Q: What does r2SCAN+rVV10 give for tetragonal (P4mm) PbZr₀.₅Ti₀.₅O₃(001) sandwiched between short-circuited Ni(001) electrodes (17 cation planes thick, ending in PbO, ordered alloy, fcc Ni strained to fit the film, single domain, planes counted from the interface that the polarization points away from) (remark: not checked against measurements; an interface reacted)?
A: The N(EF) in cation plane 1 is 0.088 per eV per cation, the N(EF) in cation plane 2 is 0.022 per eV per cation, the N(EF) in cation plane 3 is 0.0026 per eV per cation, the N(EF) in cation plane 4 is 0.00049 per eV per cation, the N(EF) in cation plane 5 is 9.6e-05 per eV per cation and the N(EF) in cation plane 6 is 1.3e-05 per eV per cation.